DFT results

## α-cristobalite SiO2(101) with 4.9 single silanols per nm², surface O atom (bonded to H and Si, and to Hf of the adsorbate; level with the adsorbate-free surface's top heavy atom) beside the adsorbed product of the step O-Hf(NEtMe)3* + tBuOH → O-Hf(NEtMe)2(OtBu)* + HNEtMe (earlier: Hf(NEtMe)4 binds at O-H and loses NEtMe as HNEtMe), coverage 0.61 per nm²
r2SCAN on r2SCAN+rVV10 geometries results
remark: the product may have lower forms
Q_Bader of O (ground state): -1.48 e
Bader charge on O in the core-hole state, including the charge of the hole: -0.92 e